DFT results

At the HSE06 level, the O–Si(IV)–O pathway for silicon migration at the interface of SiO2 with (110)-oriented silicon (model B, around site 22, 138° and 142° Si–O–Si angles) shows an energy change in the hop of 0.570 eV. At the r²SCAN (VASP, free layers: 2, k points: 12, layers: 4) level, O2 on Rh(1 ML)/Ru(0001) with 3/4 ML O* shows a O2 dissociation barrier of 1.29 eV, a O2 dissociative adsorption energy of -1.04 eV and a work function before O2 arrives of 6.42 eV. According to r²SCAN (CP2K, on a learned potential's structure, mesh ang: 28, transmission mesh ang: 130), a (11-23) grain boundary in Ru with S in hole 1 and S in hole 2 and its roomy atom taken out and its tight atom taken out has a specific resistance of 0.94 fΩ m². According to r²SCAN (our DFT code, unrelaxed), B for Ge in plane 2 (site 3, with 1 Ge and 3 Si as neighbours) at a contact of amorphous Ti0.33(Si,Ge)0.67 on Si0.5Ge0.5, sample 1 has a segregation energy from the bulk of -0.1 eV and a shift of the electron barrier of 0.563 eV. At the r²SCAN (our DFT code, on a learned potential's structure, mesh ang: 32) level, a Σ = 5 (100) twist boundary in tungsten with nitrogen occupying interstice 2 shows a segregation energy per defect of -3.34 eV and a boundary energy of 2.01 J/m². At the the mean of r²SCAN and BEEF-vdW level, oxygen on Ru(0001) at +2% strain, after 300 L of O2 at 600 K shows an adsorption energy of the last O atoms of -1.63 eV and a mean O adsorption energy of -2.37 eV. According to r²SCAN (VASP, relaxed, arrangements: 3), the C jump across site 40 (∠Si–O–Si = 159°) in Si(111)/SiO2 interface model A along C–C–C (C substituting for Si³⁺, O and Si⁴⁺, in that order) has an energy change in the hop of 0.000 eV. According to the mean of r²SCAN and BEEF-vdW, oxygen on Ce(111) (remark: may be unconverged) has a change in work function at 1/4 ML of 0.06 eV. According to r²SCAN, B for Si in plane 1 (site 3, with 4 Ti and 2 Si as neighbours) at a contact of amorphous Ti0.50Si0.50 on Si, sample 14 has a volume added by the dopant of -5.92 Å³, an energy left once the dopant is taken out of 0.0011 eV and a volume change left once the dopant is taken out, in size of 0.32 Å³. At the CCSD(T) at the basis limit level, the pathway for SiH(OH) insertion into the H3Si-SH bond shows a binding energy of the complex of 26.01 kJ/mol, an insertion barrier of 12.04 kJ/mol and a reaction energy of -187.83 kJ/mol. According to r²SCAN (VASP, relaxed), Al replacing Si in atomic plane 1 of the interface between amorphous Ti0.50Si0.50 and Si (site 5, coordinated to 2 Ti and 3 Si, wide sample 9) has a segregation energy from the bulk of -1.27 eV, a shift of the electron barrier of 0.03 eV and a volume added by the dopant of 5.82 Å³. According to HSE06+SOC, C for Ge in the film (site 24, with 7 Ti as neighbours) at a contact of amorphous Ti0.50(Si,Ge)0.50 on Si0.5Ge0.5, wide sample 6 has a segregation energy from the bulk of -0.57 eV and a shift of the electron barrier of -0.073 eV.